Computed values

Compound; Space group; Case; Method; Remark; Result
bilayer of GaSe-type GaInTe2 (Te-Ga-In-Te from the bottom) with its upper layer shifted 5/12 of the cell's long diagonal from AbbA AbbA stacking; -; sites lettered from the bottom, anions in capitals, AbbA BccB is at 1/3; r²SCAN+rVV10; not checked against measurements; "energy relative to AbbA BccB stacking 11.97 meV per unit cell; interlayer spacing between the facing atomic planes 3.539 Å; electrostatic potential step (vacuum above minus below) -260.7 mV"
alpha-Al2O3; R-3c; Zn-Y pair (Zn_{Al}–Y_{Al}), charge +2, spin 3/2, about C1 symmetry, nucleus: O with 3 Al at 1.90 to 1.96 Å, 2.81 Å from the atom with the most spin; HSE; the ground state is unsure; net p spin on the atom (in its PAW sphere) 0.580 electrons
Si substituting for Mo at the coincidence interface of tetragonal MoSi2(110) with β-Si3N4(0001); -; interface supercell with 3:1 surface cells, twist 29.9°, Si3N4 strain components 3.1% and 2.8%, 1 antisite atom per 0.53 nm²; r²SCAN; "not checked against measurements; an idealized interface, with no sites tried inside the Si3N4; the two sides sheared, so it depends on the coverage; the fracture surfaces are metastable; includes a transfer of charge that parted faces wouldn't have"; free-surface segregation energy from a substitutional site in bulk MoSi2 (negative if bound) (antisite atom on the Si3N4 fracture surface) -4.54 eV
SiH4 adsorbed on Si-terminated PtSi(011) (axes b < a < c) precovered with 17.7 Pt per nm²; -; 1.58 nm² cell; optB88-vdW//rev-vdW-DF2; "the same calculation in rev-vdW-DF2 missed its lab check on clean surfaces; an adsorbed state may be short-lived; it may split as it lands"; "adsorption energy (negative if bound) -0.32 eV; change in adsorption energy from the clean surface (positive if weaker) -0.04 eV"